First-principles data

Calculations on Li₂TeF₆ [P3̄1c] with SevenNet-0 (machine-learned potential) yield a transverse speed of sound in a polycrystal of 1.827 km/s and an elastic Debye temperature of 261.7 K.
With optPBE-vdW, we obtain for Cu₂MnSiS₃Se [Cm] (at p = 5 GPa) a magnetic moment of 0.6 μB/atom.
With MACE-MPA-0 (machine-learned potential), we obtain for zirconium iridium antimonide (Zr₆IrSb₂) [P6̄2m] a bulk modulus of 115 GPa.
With r²SCAN, we obtain for cadmium strontium oxide (CdSr₂O₃) [C2/m] an electron effective mass of 0.32 m_e.
With G0W0+BSE, we obtain for BiN₂F₅ [Immm] (+1.5% biaxial strain parallel to (100)) a binding energy of the lowest direct exciton of 3.753 eV, an energy of the lowest bright exciton of 3.706 eV and a refractive index at 589 nm with excitons of 1.446.
Calculations on hafnium gold nitride (Hf₃AuN) [Pm3̄m] (+2% biaxial strain parallel to (110)) with r²SCAN yield a density of states within about 0.2 eV of the Fermi level of 0.528 states/eV per atom, an energy relative to the unstrained cell of 12.14 meV/atom and a mean in-plane stress, positive in tension of 5.733 GPa.
With MS-B86bl, we obtain for SrMoF6 [Fm-3m] a density of states within about 0.2 eV of the Fermi level of 0.995 states/eV per atom, a spin polarisation near the Fermi level of 100 % and a largest spin moment on one atom of 1.752 μB.
Calculations on intermetallic Hf₂Mn [I4/mmm] with HSE yield an elastic Debye temperature of 303.8 K.
With GGA-PBEsol, we obtain for intermetallic CoNi₄Cu₃ [P2/m] (-1% biaxial strain parallel to (001)) a longest distance from Co to its first shell of neighbours of 2.499 Å and a strain normal to the (001) plane of 0.674 %.
Calculations on intermetallic Ni₆AgAl₂ [Fmmm] (with the lattice vectors of Pd₆AgAl₂) with HSE yield a density of states within about 0.2 eV of the Fermi level of 0.492 states/eV per atom.
Calculations on CrAl2 [P6/mmm] with GGA-PBEsol yield a volume of 13 Å³/atom.
With GW (G0W0 from r2SCAN), we obtain for HAlS₂ [Pmn2₁] a theoretical band gap of 3.4 eV.